DFT results

At the PET-OMat-S (machine-learned potential) level, Zr2PtNiSi4 [Pm, monoclinic] ((001) biaxial strain, ε = +2%) shows an energy relative to the unstrained cell of 7.910 meV/atom and a mean in-plane stress, positive in tension of 3.984 GPa. According to PBEsol, ScAlGaN3 [P3m1, trigonal] has a volume of 9.7 Å³ per atom. According to HSEsol, ZrSiC2 [P3m1, trigonal] has a computed band gap of 1.25 eV. According to PBE, Mn4ZnO8 [C2/m, monoclinic] (+2.4% (001) biaxial strain, out-of-plane dimension fixed) has a density of states within about 0.4 eV of the Fermi level of 0.314 states/eV per atom, a spin polarisation near the Fermi level of 46.17 %, a largest spin moment on one atom of 3.512 μB and a mean in-plane stress, positive in tension of 6.960 GPa. At the HSE06@PBE level, a two-dimensional crystal of arsenous iodide (under an in-plane biaxial strain of +0.5%) shows an electron affinity of 3.60 eV. According to r2SCAN, SiPb [P63/mmc, hexagonal] has a bulk modulus of 54 GPa. According to PBE+D3(BJ), InBNAs [P-6m2, hexagonal] has a bulk modulus of 64 GPa. According to PBE, AuAlAsBr [R3m, rhombohedral] (using the AuAlAsCl cell parameters) has a mean distance to the nearest neighbour of 2.414 Å and a mean distance from the Br site to its first shell of neighbours of 2.432 Å. At the PBEsol level, Li2CoMn3O8 [R3m, rhombohedral] shows a volume of 9.4 Å³ per atom. According to PBE, MgCd3Zn2S6 [P3m1] (+1.5% uniaxial strain along [1-100]) has a computed band gap of 1.32 eV. At the PBEsol level, Cs2MnS2 [Ibam, orthorhombic] (+1.5% uniaxial deformation along [001]) shows a net moment of 1.00 μB per atom. According to PBEsol, copper has an elastic constant C44 of 92.36 GPa. In the lab, it shows a C44 of 75.4 GPa (fcc).